Crystal, Symmetry, System, Functional, Result
Ir₃Ga₂Al, "P4/mmm, #123", -, DFT (r2SCAN), "ħω_p 4.35 eV; RMS Fermi velocity 6.59 ×10⁵ m/s; ρ_0 × λ 21.1 ×10⁻¹⁶ Ω m²; ω_p,min 4.30 eV; maximum plasma frequency 4.37 eV; resistivity scaling figure of merit ρλ for the best axis 20.7 ×10⁻¹⁶ Ω m²"
SrOs₄Sb₁₂, "Im-3, #204", -, DFT (r2SCAN), unscreened Drude plasma frequency ħω_p 2.02 eV; lowest volume plasmon energy E_p 16.33 eV; α_s (opaque sample) 57 %; daylight transmission at 10 nm thickness 21 %; average interband contribution to Im(ε) in the 800–2500 nm range 7.4
CaMg2, Fd-3m, -, DFT (r2SCAN), elastic modulus c11 53.3 GPa; elastic modulus c12 20.8 GPa; elastic modulus c44 28.7 GPa
TlCuFeSe₂, "I-4m2, #119", -, DFT (r2SCAN), magnetic moment per atom 0.0 Bohr magnetons per atom
Zr2Sb, C2/m, 121Sb Mössbauer spectrum, DFT (r2SCAN), Sb isomer shift relative to InSb 2.40 mm/s; nuclear quadrupole coupling constant of antimony 1.09 mm/s; Sb-site V_zz -2.49 ×10²¹ V/m²; η of the EFG at Sb 0.05
SrHfSb₂, "R-3m, #166", -, hybrid DFT (HSE06), calculated E_gap with SO coupling 0.00 eV
Tl₂AgGdI₆, "P-3, #147", -, hybrid DFT (HSE06), calculated min. direct gap 3.35 eV; calculated E_gap with SO coupling 2.97 eV
Fr₂TlZrOF₅, "I4mm, #107", -, DFT (r2SCAN), in-plane electron effective mass m*_ab 0.83 m_e; electron m* (∥ c) 0.84 m_e
LaRuZn₄, "Cmmm, #65", -, DFT (r2SCAN), average interband contribution to Im(ε) in the 800–2500 nm range 22
RbTl₃(SeO₄)₂, "P-3m1, #164", -, DFT (r2SCAN), average electron effective mass 0.50 m_e
CoIn2IO8, Cmmm, -, hybrid DFT (HSE06), calculated band gap 2.8 eV
BaCuThS4, P21/m, -, DFT (r2SCAN), calculated E_gap with SO coupling 0.00 eV
CsAg₃Se₂, "P-3m1, #164", -, r²SCAN+rVV10, shortest Ag–Se distance 2.50 angstrom; shortest Cs–Se distance 3.66 angstrom
YMgRh, P-62m, -, DFT (r2SCAN), 400–700 nm absorption cross section per volume of a sphere in water in the small-particle limit 16 μm²/μm³; 700–1350 nm absorption cross section per volume of a sphere in water in the small-particle limit 4.6 μm²/μm³
Ca₂Pd₃Al₉, "Cmcm, #63", -, DFT (r2SCAN), CIELAB lightness L* 81; CIE 1976 a* coordinate 0.00; CIELAB b* 0.00; C* 0.00
Si₆O₇Cl₁₀, "P2₁/m, #11", -, r²SCAN+rVV10, avg. Bader charge (Si) 3.25 e; avg. Bader charge (O) -1.68 e; avg. Bader charge (Cl) -0.77 e
Mg₂Cu₃Ge, "P6₃/mmc, #194", -, DFT (r2SCAN), 3d-projected local density of states at the Fermi level per eV per copper atom 0.067; 4s-projected local density of states at the Fermi level per eV per germanium atom 0.018; 4p-projected local density of states at the Fermi level per eV per germanium atom 0.40
Sr₂Ga₂S₅, "Pbca, #61", -, DFT (r2SCAN), ratio of bulk modulus to shear modulus 1.75; longitudinal acoustic velocity 4.57 km s⁻¹; speed of sound (transverse waves) 2.60 km s⁻¹; Debye sound velocity v_D 2.89 km s⁻¹; θ_D 300 K; κ_min 0.66 W m-1 K-1
K₂Hg₃Ge₂S₈, "Aea2, #41", -, r²SCAN+rVV10, ΔE(VB1–VB2) 0.02 eV
FeCoRh4, P4/mmm, -, DFT (r2SCAN), "ħω_p 3.68 eV; RMS Fermi velocity 2.44 ×10⁵ m/s; ρ_0 × λ 10.1 ×10⁻¹⁶ Ω m²; ω_p,min 2.07 eV; maximum plasma frequency 4.26 eV; resistivity scaling figure of merit ρλ for the best axis 7.73 ×10⁻¹⁶ Ω m²"
YRh2Si4, Pnma, -, DFT (r2SCAN), Re(ε) at 633 nm 12; imaginary part of the dielectric function at 633 nm 17
8-MnP₄, -, -, r²SCAN shifted to the HSE06 gap, refractive index extrapolated to infinite wavelength 3.74; electronic contribution to the dielectric constant 14.0; RI at 589 nm 4.38; zero-frequency electronic birefringence Δn(0) 0.117; birefringence value (Δn) at λ = 589 nm 0.323; optical absorption edge at 1 μm⁻¹ (direct transitions only) 1.89 eV
Sc₂Co₂Zn₁₅, "R-3m, #166", -, DFT (r2SCAN), calculated band gap 0.0 eV
YAuSb, "P6₃/mmc, #194", -, DFT (r2SCAN), N(E_F) with SOC 0.04 per eV per atom